Calculated properties

Formula	Symmetry	System	measured	Functional	Remark	Computed VBM–CBM gap [eV]
Ti3Ba2Se8	C2/m, monoclinic	-	-	hybrid DFT (HSE06)	-	1.2
(100) Al2In3Sb5 surface	Imm2, orthorhombic	t_film = 4.5 Å	-	hybrid DFT (HSE06)	-	1.8
(10-10) Al2Pt3Sc surface	P63/mmc, hexagonal	t_film = 3.7 Å	-	hybrid DFT (HSE06)	-	0.0
(11-20) Zn2CdSe2Te surface	P3m1, trigonal	t_film = 8.4 Å	-	hybrid DFT (HSE06)	-	2.5
Ti2RuFe2IrZn2	P-4m2	-	-	DFT (r2SCAN)	doubtful	0.0
(10-11) body-centered cubic vanadium metal surface	-	t_film = 10.2 Å	bulk V (Im-3m): band gap = 0 eV (a metal, no gap)	DFT-PBEsol	-	0.0
Nb (niobium metal)	-	(001) thin film, approximately 14 Å thick, with Ta on the outermost Nb sites	-	DFT-PBEsol	-	0.0
La2AuCu	Pmn21	-	-	TM	-	0.0